| formula | symmetry | system | method | remark | formation energy [eV] |
|---|---|---|---|---|---|
| tetragonal Zr₈CN₇ | No. 123 | V(N)⁰ (site 3 of 4), 32 atoms per supercell, pure elements as reference | rMS-RPBEl | doubtful: it includes the strain energy of another functional's geometry | 3.02 |
| In3As2Sb | P-3m1 | neutral Sb-on-As antisite, 24-atom cell, from the pure elements | DFT-r2SCAN | doubtful: it includes the strain energy of another functional's geometry | 0.51 |
| MoCuAl2 | Cmmm | neutral N interstitial, 32-atom cell, from the pure elements | PET-MAD-S 1.6 (machine-learned potential) | - | -0.14 |
| monoclinic InGa₃Al₂As₆ | No. 6 | V(As)⁰ (site 2 of 6), 48 atoms per supercell, pure elements as reference | PET-OMAD-S (machine-learned potential) | - | 3.40 |
| rhombohedral ordered In₀.₆Ga₀.₄N | No. 160 | Nᵢ⁰, 30 atoms per supercell, pure elements as reference | DFT (LDA) | doubtful: it includes the strain energy of another functional's geometry | 2.38 |
| Mg14AgIn | P4/mmm | neutral Mg vacancy (site 5 of 5), 32-atom cell, from the pure elements | DFT-r2SCAN | - | 0.86 |
| SrCa2YSe4 | P2/m | neutral Sr interstitial, 32-atom cell, from the pure elements | DFT-HSE06 | doubtful: it includes the strain energy of another functional's geometry | 4.69 |
| rhombohedral Ti₃Mo₂Al₂C₃ | No. 160 | V(Al)⁰ (next to 6 Al and 6 Ti), 40 atoms per supercell, pure elements as reference | SevenNet-0 (machine-learned potential) | - | 2.33 |
| trigonal Mg₃Y₃PdAuCu | No. 143 | Y(Mg)⁰, 27 atoms per supercell, pure elements as reference | SG4 | doubtful: it includes the strain energy of another functional's geometry | 0.42 |
| rhombohedral SrNbO₃ | No. 167 | V(Sr)⁰, 40 atoms per supercell, pure elements as reference | DFT-HSE06 | doubtful: it includes the strain energy of another functional's geometry | 1.44 |
| tetragonal TiNb₂ | No. 139 | Nb(Ti)⁰, supercell of 27 atoms, under niobium-rich conditions | MS0 | doubtful: it includes the strain energy of another functional's geometry | -0.05 |
| SnGeSi4 | P-3m1 | neutral Si-on-Sn antisite, 36-atom cell, from the pure elements | DFT-PBEsol | - | -0.52 |
| Pd2Au5Zn | Pbam | neutral Zn vacancy, 32-atom cell, from the pure elements | DFT-PBEsol | - | 1.91 |
| Pd5HgP | P4/mmm | neutral Pd vacancy (12-fold site), 28-atom cell, from the pure elements | DFT-PBEsol | - | 1.04 |
| tetragonal La₅Ga₂Sn | No. 140 | Sn(Ga)⁰, 32 atoms per supercell, pure elements as reference | DFT-PBEsol | - | -0.78 |
| W4Mo2C3 | Cm | neutral Mo-on-W antisite (site 3 of 3), 27-atom cell, from the pure elements | optB88-vdW | doubtful: it includes the strain energy of another functional's geometry | -0.17 |
| ZrTe3 | - | neutral Zr-on-Te antisite (next to 4 Zr) in a sheet, 32-atom cell, Te-rich | DFT-HSE06 | doubtful: it includes the strain energy of another functional's geometry | 5.17 |
| monoclinic Sn₃Ge₇Si₂ | No. 8 | V(Sn)⁰ (site 2 of 3), 36 atoms per supercell, pure elements as reference | SevenNet-0 (machine-learned potential) | - | 1.01 |
| trigonal MgZn₅S₅Se | No. 156 | V(S)⁰ (site 1 of 5), 36 atoms per supercell, pure elements as reference | r²SCAN+D3(BJ)-ATM | - | 4.30 |
| tetragonal BeZnSn₂As₄ | No. 121 | Zn(Sn)⁰, 32 atoms per supercell, pure elements as reference | DFT-r2SCAN | - | 1.08 |
| tetragonal ScAg₂Sb | No. 123 | V(Sb)⁰, 32 atoms per supercell, pure elements as reference | PET-MAD-S 1.6 (machine-learned potential) | - | 2.33 |
| K4Ag2SbBi | Amm2 | neutral Ag vacancy, 32-atom cell, from the pure elements | DFT-HSE06 | doubtful: it includes the strain energy of another functional's geometry | 1.23 |
| MnFe2Ni | I4/mmm | neutral Ni vacancy, 36-atom cell, from the pure elements | DFT-r2SCAN | doubtful: it relaxed to a cell whose proportions differ from the given one's by over 8% | 1.75 |
| Rb2NiAs2 | Cmcm | neutral Ni-on-As antisite, 30-atom cell, from the pure elements | DFT-PBEsol | - | 3.29 |
| tetragonal VFe₄Al₃ | No. 123 | Vac(Al)⁰ (site 1 of 2), 32 atoms per supercell, pure elements as reference | PET-OMat-S (machine-learned potential) | - | 3.26 |
| triclinic Cd₄HgS₂Se₃ | No. 1 | Se(S)⁰ (next to 4 Cd), 30 atoms per supercell, pure elements as reference | DFT-PBEsol | - | 0.15 |
| hexagonal Y₆RhIn₂ | No. 189 | V(Y)⁰ (14-fold site), 27 atoms per supercell, pure elements as reference | DFT-r2SCAN | - | 1.90 |
| tetragonal HgZn₂SeTe₂ | No. 119 | V(Te)⁰, 30 atoms per supercell, pure elements as reference | LAK | doubtful: it includes the strain energy of another functional's geometry | 0.63 |
| monoclinic Sr₂ScSbO₆ | No. 12 | V(O)⁰ (5-fold site), 30 atoms per supercell, pure elements as reference | DFT-PBEsol | - | 4.18 |
| monoclinic Ta₅TiC₅Si | No. 8 | Cᵢ⁰, 36 atoms per supercell, pure elements as reference | r²SCAN+SOC | doubtful: it includes the strain energy of another functional's geometry | 1.72 |
| WSe2 | P-6m2 | neutral W vacancy (site 3 of 3), 36-atom cell, Se-rich | optB88-vdW | doubtful: it includes the strain energy of another functional's geometry | 2.85 |
| RbMgBiCl6 | P312 | neutral Cl vacancy, 27-atom cell, from the pure elements | DFT-PBEsol | - | 2.99 |